Computed values

LuSiNO$_2$ (space group Imma)
functional: PBE0
calculated smallest direct gap: 4.418 eV

GaAlPAs (space group Pmm2), at 1.5 GPa
functional: PBEsol
calculated smallest direct gap: 1.342 eV

HgMgSeTe (space group Pmn2$_1$)
functional: LC-ωPBE
calculated smallest direct gap: 5.729 eV

GeSb4Se7 (space group P-3m1), +1.5% uniaxial strain along [1-100]
functional: HSE06
calculated smallest direct gap: 0.343 eV

Ga4C2SSe (space group I-4)
functional: PBEsol
calculated smallest direct gap: 1.406 eV

elemental sulfur (S) (space group C2/c)
functional: vdW-DF-C09
calculated smallest direct gap: 2.266 eV

Sr$_2$Bi$_2$O$_2$Se$_3$ (space group C2/m), -3% biaxial strain in the (001) plane
functional: r2SCAN
calculated smallest direct gap: 1.709 eV

In2Al3AsSb4 (space group R3m)
functional: HISS+SOC
calculated smallest direct gap: 0.503 eV